Calculations on Al(SO4)(OH) (#15) with r2SCAN yield a modulus of elasticity in shear of 59.5 GPa, a Young's modulus E of 146 GPa, a Poisson's ratio of 0.23, a mass per unit volume of 3.03 g/cm3, a B of 81.7 GPa and an A<sub>U</sub> of 0.90.
Calculations on ZnRh<sub>4</sub>HfSc<sub>2</sub> (#166) with r2SCAN yield a modulus of elasticity in shear of 67.4 GPa, a Young's modulus E of 178 GPa, a Poisson's ratio of 0.32, a mass per unit volume of 9.78 g/cm3, a B of 169 GPa and an A<sub>U</sub> of 0.01.
With r2SCAN, we obtain for AlGaRu<sub>2</sub> (#123) a modulus of elasticity in shear of 112 GPa, a Young's modulus E of 289 GPa, a Poisson's ratio of 0.29, a mass per unit volume of 9.28 g/cm3, a B of 226 GPa and an A<sub>U</sub> of 0.24.
With r2SCAN, we obtain for CuCoPtS4 (Imma) a modulus of elasticity in shear of 58.5 GPa, a Young's modulus E of 151 GPa, a Poisson's ratio of 0.29, a mass per unit volume of 6.47 g/cm3, a B of 119 GPa and an A<sub>U</sub> of 0.05.
With r2SCAN, we obtain for PtRh<sub>2</sub>Ta (#123) a modulus of elasticity in shear of 151 GPa, a Young's modulus E of 385 GPa, a Poisson's ratio of 0.28, a mass per unit volume of 16.3 g/cm3, a B of 289 GPa and an A<sub>U</sub> of 0.26.
With r2SCAN, we obtain for GaSc<sub>2</sub> (#194) a modulus of elasticity in shear of 46.4 GPa, a Young's modulus E of 116 GPa, a Poisson's ratio of 0.25, a mass per unit volume of 4.35 g/cm3, a B of 77.2 GPa and an A<sub>U</sub> of 0.48.
With r2SCAN, we obtain for BaCuScS3 (Cmcm) a modulus of elasticity in shear of 39.0 GPa, a Young's modulus E of 97.6 GPa, a Poisson's ratio of 0.25, a mass per unit volume of 4.43 g/cm3, a B of 64.8 GPa and an A<sub>U</sub> of 0.40.
Calculations on AlAu<sub>7</sub> (#225) with r2SCAN yield a modulus of elasticity in shear of 20.3 GPa, a Young's modulus E of 58.3 GPa, a Poisson's ratio of 0.44, a mass per unit volume of 16.9 g/cm3, a B of 153 GPa and an A<sub>U</sub> of 0.66.
With r2SCAN, we obtain for La2Ru2In3 (P-1) a modulus of elasticity in shear of 34.3 GPa, a Young's modulus E of 89.9 GPa, a Poisson's ratio of 0.31, a mass per unit volume of 8.34 g/cm3, a B of 75.1 GPa and an A<sub>U</sub> of 1.3.
Calculations on C<sub>8</sub>H<sub>16</sub>CuN<sub>8</sub>Pt (#2) with r2SCAN+rVV10 yield a modulus of elasticity in shear of 6.7 GPa, a Young's modulus E of 17.2 GPa, a Poisson's ratio of 0.29, a mass per unit volume of 2.46 g/cm3, a B of 13.2 GPa and an A<sub>U</sub> of 2.5.
Calculations on SnTe<sub>2</sub>Se<sub>6</sub> (#12) with r2SCAN+rVV10 yield a modulus of elasticity in shear of 16.6 GPa, a Young's modulus E of 42.1 GPa, a Poisson's ratio of 0.27, a mass per unit volume of 5.72 g/cm3, a B of 26.1 GPa and an A<sub>U</sub> of 2.4.
Calculations on La12In3Bi (P4/mmm) with r2SCAN yield a modulus of elasticity in shear of 21.9 GPa, a Young's modulus E of 54.7 GPa, a Poisson's ratio of 0.25, a mass per unit volume of 7.03 g/cm3, a B of 36.4 GPa and an A<sub>U</sub> of 0.33.
With r2SCAN, we obtain for InPd<sub>8</sub>Sr<sub>3</sub> (#160) a modulus of elasticity in shear of 28.0 GPa, a Young's modulus E of 76.5 GPa, a Poisson's ratio of 0.37, a mass per unit volume of 8.71 g/cm3, a B of 96.0 GPa and an A<sub>U</sub> of 0.12.
Calculations on IrRuSrP<sub>2</sub> (#119) with r2SCAN yield a modulus of elasticity in shear of 46.6 GPa, a Young's modulus E of 122 GPa, a Poisson's ratio of 0.31, a mass per unit volume of 7.87 g/cm3, a B of 93.9 GPa and an A<sub>U</sub> of 4.8.
Calculations on TiTa5Pt2 (P-4m2) with r2SCAN yield a modulus of elasticity in shear of 115 GPa, a Young's modulus E of 295 GPa, a Poisson's ratio of 0.29, a mass per unit volume of 16.4 g/cm3, a B of 232 GPa and an A<sub>U</sub> of 0.45.
Calculations on aluminum oxychloride (#59) with r2SCAN+rVV10 yield a modulus of elasticity in shear of 38.5 GPa, a Young's modulus E of 93.3 GPa, a Poisson's ratio of 0.21, a mass per unit volume of 2.95 g/cm3, a B of 33.0 GPa and an A<sub>U</sub> of 6.9. When it is measured, the density is 2.6 g/cm³ (powder, X-ray density, X-ray diffraction).